Ca$_2$Pd$_3$ (100) (space group P4/mbm), 10.5-Å-thick slab by HSE06 -> DOS within ~0.2 eV of E$_F$ 0.271 states/eV per atom
ZrTe (zirconium monotelluride) (space group P-6m2), $\mathrm{Pb_{Zr}}$ defect, 1-in-18 replacement by r2SCAN -> DOS within ~0.4 eV of E$_F$ 0.319 states/eV per atom
AlVO$_4$ (aluminium orthovanadate) (space group Cmcm), (110) slab, 4.5-Å-thick slab by PBEsol -> specific surface energy 0.6 J m-2
WMn$_2$Si (space group P4/mmm), neutral $\mathrm{V_{W}}$ defect, 32-site supercell by r2SCAN -> mean radial displacement of the defect's first coordination shell (positive outward) -0.061 Å, maximum host-atom displacement 0.061 Å
Nb2Ga3Al3 (space group P-4m2), neutral Ga vacancy (site 3 of 3), 32-atom cell, from the pure elements by r2SCAN -> ΔE$_f$ 2.4 eV
MoCo3Ni4 (space group I4/mmm), (100) surface, 8.7 Å film by HSE06 -> DOS within ~0.2 eV of E$_F$ 0.241 states/eV per atom, spin polarization ratio near the Fermi energy 0.04 %, largest atomic spin magnetic moment 2.245 Bohr magnetons
HfTi5N4O6 (space group Cm) by GW (G0W0 from r²SCAN) -> calculated largest energy gap near the Fermi level 2.938 eV, calculated ε(lowest unoccupied) − ε(highest occupied) 2.938 eV
Mo$_6$IrPt (space group Pm-3), neutral $\mathrm{Ir_{Pt}}$ defect, vs. pure elements, 32 atoms/cell by PBEsol -> ΔE$_f$ 0.0 eV
6R-CaSi2 (space group R-3m), Na substituting for Ca, 1 in 8 by PBEsol -> substitutional energy 1.4 eV
Pt$_4$AgZn$_5$ (space group P4/mmm), neutral $\mathrm{V_{Zn}}$ defect (site 2 of 3), vs. pure elements, 40 atoms/cell by r²SCAN+SOC (remark: doubtful: it includes the strain energy of another functional's geometry) -> ΔE$_f$ 1.0 eV
LaCu$_6$In$_6$ (space group C2/m), $\mathrm{Ni_{Cu}}$ defect (site 1 of 2), 1-in-12 replacement by BLYP (remark: doubtful: it includes the strain energy of another functional's geometry) -> substitutional energy -0.1 eV
Fe$_3$Si (triiron silicide) (space group P6$_3$/mmc), $\mathrm{In_{Si}}$ defect, 25% In doping by PBEsol -> a-axis length 5.066 Å, unit-cell edge length c 4.114 Å, avg. dopant–NN distance (12 neighbors) 2.574 Å, change in cell volume per atom 8.175 %
MgZnCd2O4 (space group Pmmm) by LDA -> DOS within ~0.4 eV of E$_F$ 0.114 states/eV per atom
Ti$_6$VSb$_2$ (space group P-62m), neutral $\mathrm{N_{i}}$ defect, 27-site supercell by SCAN+rVV10 -> DOS within ~0.4 eV of E$_F$ 0.922 states/eV per atom
Ca$_2$CdBi$_2$ (100) (space group Cmc2$_1$), 4.7-Å-thick slab by LDA (remark: doubtful: it includes the strain energy of another functional's geometry) -> specific surface energy 0.8 J m-2
Rh7Ni (space group Fm-3m), neutral Ni vacancy, 32-atom cell, Ni-rich by r2SCAN -> ΔE$_f$ 1.7 eV
Ti3Ni5 (space group P4/mmm), (110) surface, 6.5 Å film by HSE06 -> DOS within ~0.2 eV of E$_F$ 0.440 states/eV per atom
ScZrRh$_2$ (110) (space group Fm-3m), 9.1-Å-thick slab by PBEsol -> DOS within ~0.2 eV of E$_F$ 0.552 states/eV per atom
Hf$_2$Se (dihafnium selenide) (space group P6$_3$/mmc), (0001) slab, 12.2-Å-thick slab by optB86b-vdW -> work function φ 4.4 eV
Bi$_2$SbGaTe$_6$ (space group Pm), nanosheet, 1-layer slab by rVV10 -> ionisation energy 5.2 eV
ZrRuPdGa (space group I-4m2), neutral Ru vacancy, 32-atom cell, from the pure elements by r²SCAN+SOC -> ΔE$_f$ 1.1 eV
CoSe$_2$ (cobalt diselenide), thin film exposing the (100) face, ≈9-Å-thick layer by HSE06 -> calculated energy gap 0.0 eV
Lu5Ge3O (space group P63/mcm), neutral O vacancy, 36-atom cell, from the pure elements by MACE-MPA-0 (machine-learned potential) -> ΔE$_f$ 6.3 eV
Zr2Nb2Fe4As3P (space group Pm) by r2SCAN -> theoretical density 8.313 g cm⁻³, average nearest-neighbour interatomic distance 2.431 Å, a-axis length 6.350 Å, b 3.767 Å, unit-cell edge length c 7.077 Å, β (conventional cell) 90.17 °